DFT results

Task: estimate the PBEsol on HSE06 geometries result for the mean line of the regular Hf atoms inside the amorphous HfO2 in a stack of film of HfO₂ on nitrided-SiO₂/Si(001) (remark: one small model of the interface; the frozen core made Hf's shifts 21% too large in test molecules).
Answer: atom-to-atom standard deviation σ of the Hf 4f chemical shift (initial state) 0.24 eV